Computed values

Calculations on a Ga atom (with a share of the trapped electrons; neighbours O at 1.86, 1.91 and 2.17 Å; nearest metal Ga at 2.53 Å; 2.53 Å from the defect) at interstitial H (charge -1; as a hydroxyl; nearest metals Zn at 2.4 Å, Zn at 2.5 Å, Ga at 2.5 Å, Zn at 2.9 Å and Zn at 3.1 Å) in melt-quenched amorphous InGaZnO<sub>4</sub> (quench rate 270 K/ps) with LAK ΔSCF on r2SCAN geometries (remark: not checked against measurements; a learned potential made the glass; metals trap two of the electrons, and in HSE06 such forms are almost never as stable as charge +1; without the cell's charged background, about 0.2 eV higher per unit of positive charge) yield a core-level Ga 2p binding-energy shift (relative to its element's mean in the defect-free film) of -0.35 eV.